DFT results

Calculations on a Ga atom (neighbours O at 1.80, 1.81 and 1.85 Å; nearest metal In at 3.01 Å; 1.34 Å from the defect) at an O vacancy (charge +1; the missing O was bonded to 2 In and 1 Ga; nearest metals Ga at 1.3 Å, In at 1.9 Å, In at 2.7 Å, Ga at 3.3 Å and Zn at 3.6 Å) in low-density amorphous InGaZnO4 (5.53 g/cm³) with HSE06 on r²SCAN geometries (remark: a learned potential made the glass; this form is never the stable one in HSE06) yield an integrated s spin density within the atom's PAW sphere of 0.046 electrons, a p-orbital spin population in the atom's PAW sphere of 0.077 electrons and a l = 2 spin population in the atom's PAW augmentation sphere of 0.015 electrons. Calculations on a free-standing (112) film of 8 cation layers cut from tetragonal (P42/nmc) Hf0.5Zr0.5O2 (indexed on a 3.6 × 3.6 × 5.2 Å cell, Hf and Zr in alternate planes, with 4 H2O taken up on each face per 37 Å² cell) with r²SCAN+rVV10 (remark: this method missed its lab check; it may have no barrier to the lower form; rough, as the bare film leaves this phase; only metastable) yield an integral adsorption energy per H2O, starting from the uncovered film (negative for exothermic uptake) of -1.376 eV. With HSE06 on r²SCAN geometries, we obtain for a Zn atom (bonded to 4 O; 2.91 Å from the defect) at an O vacancy holding one H (charge -1; as H on metal; the missing O was bonded to 2 Ga and 2 Zn; nearest metals Ga at 1.8 Å, Zn at 2.6 Å, Zn at 2.8 Å, Zn at 3.3 Å and Zn at 3.4 Å) in amorphous oxide of Ga and Zn in the atomic ratio 1:2 (remark: such values missed their lab check; a learned potential made the glass; metals trap two of the electrons, and in HSE06 such forms are almost never as stable as charge +1; includes a lasting rearrangement of the glass) an electric quadrupole interaction constant C_Q(⁶⁷Zn) of 22.6 MHz. Calculations on an unsupported 8-cation-layer HfO2 (-101) slab cleaved from the monoclinic P21/c phase (H2O adsorbed on both faces, 1 per 35 Å² on each) with r²SCAN+rVV10 (remark: the same calculation in HSE06 missed its lab check; sensitive to the arrangement of H; the k-mesh can miss a band edge) yield an IE from the bulk valence band edge (two-face mean) of 6.99 eV.